## Sc$_2$HfNi$_4$Ge$_2$Si$_2$ [Immm, no. 71]
DFT (r2SCAN) results
average QTAIM charge of Sc: 1.57 e
average QTAIM charge of Hf: 1.61 e
average QTAIM charge of Ni: -0.53 e
average QTAIM charge of Ge: -1.13 e
average QTAIM charge of Si: -0.19 e

## Y$_2$TaRu$_3$ [Cmmm, no. 65]
DFT (r2SCAN) results
volume per atom: 18.2 Å³ per atom

## Rb$_2$AgFeF$_6$ [Fm$\bar{3}$m, no. 225]
hybrid DFT (HSE06) results
magnitude of the largest Fe magnetic moment within atomic spheres: 4.11 μ_B

## FrEuSb [P4/nmm, no. 129]
r²SCAN+rVV10 results
theoretical band gap: 0.39 eV

## KGa3Cl8 [C2/m]
r²SCAN+rVV10 shifted to the HSE06 gap results
direct absorption edge (α = 1 μm⁻¹): 5.14 eV
theoretical optical absorption onset relative to E$_g$: 0.09 eV
direct absorption edge (α = 10 μm⁻¹): 5.22 eV
589 nm absorption coefficient due to k-conserving transitions: 0.00 per μm
ideal solar conversion efficiency of a 0.5 micron thick PV cell without phonon-assisted absorption: 0.0 %

## BaCe2Si2S8 [Cc]
r²SCAN+rVV10 results
occupation n_5p per Ba atom: 6.0
mean energy of the filled barium 5p states measured from the valence band edge: -12.89 eV
occupation n_5d per Ce atom: 1.6
occupation n_4f per Ce atom: 1.2
mean energy of the filled cerium 4f states measured from the valence band edge: -0.23 eV
occupation n_3p per Si atom: 2.2

## K$_2$SrP$_4$O$_{12}$ [I$\bar{4}$, no. 82]
r²SCAN shifted to the HSE06 gap results
direct absorption edge (α = 1 μm⁻¹): 8.48 eV
theoretical optical absorption onset relative to E$_g$: 0.83 eV
direct absorption edge (α = 10 μm⁻¹): 9.37 eV
589 nm absorption coefficient due to k-conserving transitions: 0.00 per μm
ideal solar conversion efficiency of a 0.5 micron thick PV cell without phonon-assisted absorption: 0.0 %

## C8H20Cu3N2O14P4 [P-1]
r²SCAN+rVV10 results
μ_0M_s: 0.025 T

## Sc$_4$CS [Imma, no. 74]
DFT (r2SCAN) results
theoretical band gap: 0.00 eV

## Mg$_4$PdCu$_3$ [P4/mmm, no. 123]
DFT (r2SCAN) results
density of states at the Fermi energy: 0.30 per eV per atom

## C$_{32}$H$_{28}$Br$_2$CuN$_4$ [P$\bar{1}$, no. 2]
r²SCAN+rVV10 results
ΔE$_f$: -0.04 eV/atom

## CN [Pnnm]
r²SCAN shifted to the HSE06 gap results
direct absorption edge (α = 1 μm⁻¹): 6.18 eV
theoretical optical absorption onset relative to E$_g$: 0.97 eV
direct absorption edge (α = 10 μm⁻¹): 6.57 eV
589 nm absorption coefficient due to k-conserving transitions: 0.00 per μm
ideal solar conversion efficiency of a 0.5 micron thick PV cell without phonon-assisted absorption: 0.0 %

## TaMoB$_2$ [Amm2, no. 38]
DFT (r2SCAN) results
absorption cross section per unit volume of a small sphere in water from 400 to 700 nm: 15 μm²/μm³
absorption cross section per unit volume of a small sphere in water from 700 to 1350 nm: 5.0 μm²/μm³

## Sr$_2$CaPd$_7$B$_2$ [R$\bar{3}$m, no. 166]
DFT (r2SCAN) results
ħω_p: 2.66 eV
root mean square (RMS) electron velocity on the Fermi surface: 4.86 ×10⁵ m/s
ρ·λ: 36.8 ×10⁻¹⁶ Ω m²
smallest intraband plasma frequency: 2.09 eV
ħω_p (max): 3.53 eV
best-axis ρλ: 22.8 ×10⁻¹⁶ Ω m²

## La$_2$SnO$_5$ [Pbam, no. 55], 119Sn Mössbauer parameters
DFT (r2SCAN) results
δ$_{IS}$ (Sn, rel. to CaSnO$_3$ or SnO$_2$): 0.31 mm/s
ΔE$_Q$(Sn): -0.95 mm/s
electric field gradient V$_{zz}$ at Sn: 11.4 ×10²¹ V/m²
asymmetry parameter of the electric field gradient at Sn: 0.28

## YFeRuSi$_2$ [I$\bar{4}$m2, no. 119]
DFT (r2SCAN) results
electric field gradient V$_{zz}$ at Y: -4.66 ×10²¹ V/m²
asymmetry parameter of the electric field gradient at Y: 0.20
electric field gradient V$_{zz}$ at Fe: -1.95 ×10²¹ V/m²
asymmetry parameter of the electric field gradient at Fe: 0.02
electric field gradient V$_{zz}$ at Ru: 0.77 ×10²¹ V/m²
asymmetry parameter of the electric field gradient at Ru: 0.72

## Ag2SeO4 [I-42m]
DFT (r2SCAN) results
m*$_{DOS}$ (electrons): 0.38 m0
conduction band effective density of states N$_c$ at room temperature: 6e+18 cm^-3
energy difference between the first and second conduction bands: 4.51 eV
effective mass of holes: 1.1 m0
effective hole mass for density of states calculations: 1.3 m0
N$_v$ at room temperature: 3.6e+19 cm^-3

## Ca3Y3MgS8 [R-3m]
DFT (r2SCAN) results
remark: metallic, and in good metals electrons carry most of the heat
bulk/shear modulus ratio: 1.55
v$_l$: 6.29 km/s
S-wave velocity V$_S$: 3.70 km/s
average elastic wave velocity v$_m$: 4.10 km/s
Debye temperature (Θ$_D$): 429 K
minimum lattice thermal conductivity: 0.94 W/(m K)

## BaZnFeF$_7$ [P2$_1$/c, no. 14]
r²SCAN+U results
largest sphere-integrated spin magnetisation: 4.04 μ_B
relative energy of the lowest-lying non-altermagnetic spin structure (lowest altermagnet taken as zero): -0.6 meV per magnetic atom

## Sr$_3$AsP [C2/c, no. 15]
r²SCAN+rVV10 shifted to the HSE06 gap results
n(589 nm) at 45° from the a axis: 3.07
index of refraction at 589 nm for light polarized 39° from the c-axis: 3.23
RI at 589 nm (along b): 3.32

## SrFe$_3$Cr$_9$O$_{19}$ [P6$_3$/mmc, no. 194]
hybrid DFT (HSE06) results
magnitude of the largest Fe magnetic moment within atomic spheres: 3.83 μ_B
magnitude of the largest Cr magnetic moment within atomic spheres: 2.44 μ_B
magnitude of the largest O magnetic moment within atomic spheres: 0.16 μ_B

## Mg5PdAu4 [P4/mmm]
DFT (r2SCAN) results
remark: metallic, and in good metals electrons carry most of the heat
bulk/shear modulus ratio: 3.01
v$_l$: 3.73 km/s
S-wave velocity V$_S$: 1.79 km/s
average elastic wave velocity v$_m$: 2.01 km/s
Debye temperature (Θ$_D$): 232 K
minimum lattice thermal conductivity: 0.61 W/(m K)

## Rb$_3$Ta(O$_2$)$_4$ [I$\bar{4}$2m, no. 121]
hybrid DFT (HSE06) results
theoretical band gap: 5.45 eV

## Pt4AgBi [F-43m]
DFT (r2SCAN) results
λ$_{dip}$ (reflectance): 460 nm
reflectance at the dip minimum: 53 %

## YAg4Ga2 [Cmmm]
DFT (r2SCAN) results
average Bader volume of Y: 17.2 Å³
average Bader volume of Ag: 19.3 Å³
average Bader volume of Ga: 19.0 Å³

## Rb$_2$HgI$_2$F$_2$ [I4/mmm, no. 139]
r²SCAN+rVV10 results
electron effective mass m*: 0.47 m0

## CaY$_5$Se$_6$ [C2/m, no. 12]
DFT (r2SCAN) results
occupation n_4d per Y atom: 2.2
occupation n_4p per Se atom: 4.7
selenium 4p band centre (filled states only, Fermi level at zero): -5.18 eV

## MgNi$_{10}$P$_3$ [Fm$\bar{3}$m, no. 225]
DFT (r2SCAN) results
N_3d(E$_F$) of Ni in states/(eV·Ni atom): 0.56
N_3p(E$_F$) of P in states/(eV·P atom): 0.23

## ThFe4Al8 [I4/mmm]
DFT (r2SCAN) results
total magnetic moment per atom: 0.00 μB/atom

## Mg4Pt2GaGe [P-6m2]
DFT (r2SCAN) results
remark: metallic, and in good metals electrons carry most of the heat
Wiedemann–Franz estimate of the electron thermal conductivity in PBEsol at room temperature: 75 W/(m K)
bulk/shear modulus ratio: 1.67
v$_l$: 4.90 km/s
S-wave velocity V$_S$: 2.83 km/s
average elastic wave velocity v$_m$: 3.14 km/s
Debye temperature (Θ$_D$): 359 K
minimum lattice thermal conductivity: 0.87 W/(m K)

## Ta$_2$IrS$_6$ [C2/m, no. 12]
r²SCAN+rVV10 results
rigidity modulus: 27.4 GPa
Young's modulus E: 68.7 GPa
Poisson's ratio: 0.25
theoretical density: 7.02 g/cm³
B: 36.0 GPa
elastic anisotropy index Aᵁ: 6.1

## Ba2UCu2As4 [C2/m]
r²SCAN+rVV10 results
N_5d(E$_F$) of Ba in states/(eV·Ba atom): 0.28
N_6d(E$_F$) of U in states/(eV·U atom): 0.15
N_5f(E$_F$) of U in states/(eV·U atom): 0.82
N_3d(E$_F$) of Cu in states/(eV·Cu atom): 0.43
N_4s(E$_F$) of As in states/(eV·As atom): 0.014
N_4p(E$_F$) of As in states/(eV·As atom): 0.63